Computed values

ferroelectric NaNO2; DFT-r2SCAN; formation enthalpy -0.93 eV atom⁻¹ [experiment: formation enthalpy = -359 kJ/mol (rhombic, 298 K)]
tetragonal Ce4Mn4SiGe3 in I4mm, No. 107; DFT-r2SCAN; formation enthalpy -0.31 eV atom⁻¹
cubic TiPtNiAl in F-43m, No. 216; SCAN; formation enthalpy -1.02 eV atom⁻¹
TaAl in P-6m2; r²SCAN+D3(BJ)-ATM; formation enthalpy -0.22 eV atom⁻¹ [experiment: TaAl (phase not stated): formation enthalpy = -19.2 kcal/mol (298 K)]
Na2YBiO4 in P2/m; SevenNet-l3i5 (machine-learned potential); formation enthalpy -2.05 eV atom⁻¹
orthorhombic Ca2MgRh2 in Immm, No. 71; DFT (LDA) (remark: doubtful: it includes the strain energy of another functional's geometry); formation enthalpy -0.41 eV atom⁻¹
trigonal NiPd3In2 in P-3m1, No. 164; PET-OMat-S (machine-learned potential); formation enthalpy -0.34 eV atom⁻¹
InGaPAs in Pmm2; DFT-HSE06; formation enthalpy -0.39 eV atom⁻¹
trigonal SiWCN in P3m1, No. 156; OFR2; formation enthalpy -0.12 eV atom⁻¹
orthorhombic PtSnS in Pca2_1, No. 29; PET-MAD-S 1.6 (machine-learned potential); formation enthalpy -0.67 eV atom⁻¹
monoclinic Ga2B2N2SbAs in Cm, No. 8; PET-OMat-S (machine-learned potential); formation enthalpy -0.04 eV atom⁻¹
rhombohedral MgLaPtAu in R3m, No. 160; DFT-PBEsol; formation enthalpy -0.83 eV atom⁻¹